At the DFT (r2SCAN) level, InNbO4 (P2/c) (+1% uniaxial strain along [010]) (remark: doubtful) shows an electron effective mass of 1.16 m_0.
According to DFT (r2SCAN), Na2CdSiS4 (I-42m) has an electron effective mass of 0.28 m_0.
At the MGGAC level, RbKCu2C4 (P-4m2) (at 6 GPa) shows an electron effective mass of 0.29 m_0.
According to EV93, scheelite-type lutetium orthovanadate has an electron effective mass of 2.29 m_0.
According to DFT-LDA, cubic ordered Cs₀.₇₅Rb₀.₂₅F (Im3̄m, #229) has an electron effective mass of 0.40 m_0.
According to r²SCAN+D3(BJ), rhombohedral Lu₂Se₃ (lutetium(III) selenide) (R3̄m, #166) (fixed Lu₂S₃ cell) has an electron effective mass of 0.34 m_0.
According to DFT (PBEsol), YTaNi2Sn2 (R3m) has an electron effective mass of 0.43 m_0.
According to DFT (r2SCAN), trigonal NaLiZnS₂ (P3m1, #156) (ε_biax = +1.5% in the (0001) plane) has an electron effective mass of 0.23 m_0.
According to LAK, tetragonal Na₂PbSiSe₄ (I4̄2m, #121) (remark: doubtful) has an electron effective mass of 0.59 m_0.
According to DFT (PBEsol), Hf2FePtSb2 (I-42d) (+1.2% biaxial strain in the (001) plane) (remark: doubtful) has an electron effective mass of 2.66 m_0.
At the hybrid DFT (HSE06) level, CaGa2Se2Te2 (Cccm) (+2.4% biaxial strain in the (001) plane) shows an electron effective mass of 0.35 m_0.
At the DFT (r2SCAN) level, Zn4InAlO7 (P63/mmc) shows an electron effective mass of 0.26 m_0.
According to LDA+U, triclinic CrGe₂F₆ (P1̄, #2) has an electron effective mass of 1.21 m_0.
According to r²SCAN+D3(BJ), tellurite (tellurium dioxide) (ε_[001] = +0.8%, uniaxial) has an electron effective mass of 0.53 m_0.
At the DFT (r2SCAN) level, monoclinic SrMg₂F₆ (C2/m, #12) shows an electron effective mass of 0.57 m_0.
According to DFT (r2SCAN), monoclinic Ga₂SSe₂ (C2/m, #12) (fixed Sc₂SSe₂ cell) has an electron effective mass of 0.45 m_0.
According to HSE06+D3, monoclinic C₁₈H₈N₄O₂ (C2/m, #12) (external pressure of 0.5 GPa) (remark: doubtful) has an electron effective mass of 1.33 m_0.
At the DFT (r2SCAN) level, rhombohedral Mg₂Hg₃Zn₂S₇ (R3m, #160) shows an electron effective mass of 0.15 m_0.
According to DFT (PBEsol), Cd4ZnSe5 (I-4) (-3.6% biaxial strain in the (001) plane, other dimensions held) has an electron effective mass of 0.07 m_0.
At the hybrid DFT (HSE06) level, SbNO (I212121) (-4.5% uniaxial strain along [001], other dimensions held) shows an electron effective mass of 0.44 m_0.
According to DFT (PBEsol), monoclinic BiO₂ (bismuth dioxide) (C2/c, #15) (ε_biax = -3% in the (100) plane) has an electron effective mass of 0.59 m_0.
According to hybrid DFT (HSE06), Na2AgCuTe2 (P-6m2) has an electron effective mass of 0.12 m_0.
According to DFT (r2SCAN), AgBiTe2 (I-42d) has an electron effective mass of 0.68 m_0.
At the DFT (PBEsol) level, Li14P2N6O3 (P-3) (-1.2% biaxial strain in the (0001) plane) (remark: doubtful) shows an electron effective mass of 0.67 m_0.